Compound, Symmetry, Case, Method, Work function [eV]
WCr, -, "(001)-oriented slab, thickness of about 12 Å, with substitution of the outermost W by Ta", r²SCAN, 4.41
Ag4SnSe5, -, "(001) film, about 8 Å thick", PBEsol, 4.85
Y2PtAg (110) surface, P4/mmm, 7.4 Å thick layer, WC, 2.72
La2Y4Sn3O2 (101) surface, I4/mmm, 13.7 Å thick layer, r²SCAN, 2.62
Ti2Ta4Nb (010) surface, P-1, 6.1 Å thick layer, r²SCAN, 3.98
LaTiO3 (100) surface, C2/m, 13.1 Å thick layer, r²SCAN, 1.65
Y3CoTe (010) surface, P21/m, 3.9 Å thick layer, vdW-DF-cx, 1.89
Mg3RhAg2, -, "(101)-oriented slab, film thickness ~9 Å, plane indexed on the ordered lattice, Au replacing the outermost Ag atoms", HSE12s+SOC, 3.98
AgAl7 (11-20) surface, R-3m, 4.3 Å thick layer, HSE06, 4.22
Zr3SnN, Cmcm, "(100) surface, 6.9 Å film", r²SCAN, 3.30
ScZrCu4Ga2 (11-20) surface, P-6m2, 6.2 Å thick layer, r²SCAN, 4.52
Mg5Bi (10-10) surface, P-62m, 9.6 Å thick layer, PBEsol, 3.53
PdCu3, -, "(100)-oriented slab, thickness of about 7 Å, with substitution of the outermost Cu by Zn", r²SCAN, 4.51
TiRh2, -, "(010)-oriented slab, thickness of about 8 Å, with substitution of the outermost Rh by Ir", PBEsol, 4.75
CdSn2Te3 (100) surface, I4/mmm, 6.6 Å thick layer, PBEsol, 4.36
Zr2TaSe6, -, 2D sheet, LDA, 5.25
Mg3Au4Zn, P4/mmm, "(110) surface, 6.9 Å film", HSE06, 4.23
BaZnIn4 (110) surface, Cmcm, 13.5 Å thick layer, HSE06, 3.18
La2CoPtGe4, Amm2, "(110) surface, 6.1 Å film", r²SCAN, 3.87
CrIr2Rh (100) surface, I-4m2, 7.5 Å thick layer, PBEsol, 5.13
GdPd2Si (100) surface, Pnma, 7.3 Å thick layer, HSE06, 4.47
Zr2Ni4GaSb, P-3m1, "(10-10) surface, 7.1 Å film", HSE06, 3.68
VB3 (001) surface, C2/m, 16.5 Å thick layer, mBEEF, 4.42
MgSc2Hf, R-3m, "(10-10) surface, 5.5 Å film", r²SCAN, 3.50
In2Se, P-3m1, "(11-20) surface, 8.1 Å film", LDA, 4.03
La3RhSe2 (001) surface, I4/mmm, 8.9 Å thick layer, PBEsol, 2.85
Ag9Cu (101) surface, P4/m, 13.5 Å thick layer, v2-sregTM, 4.21
Pt4Pd4Bi, I4/mmm, "(100) surface, 8.5 Å film", HISS, 4.90
Y2Sb (100) surface, I4/mmm, 4.4 Å thick layer, r2SCAN+D3(BJ)-ATM+SOC, 3.27
Fe8Al3 (10-11) surface, R-3m, 10.3 Å thick layer, PBEsol, 4.17
PdAu (100) surface, Pmma, 9.3 Å thick layer, PBEsol, 5.41
PtCu2 (10-10) surface, P-3m1, 9.2 Å thick layer, HSE12s, 4.82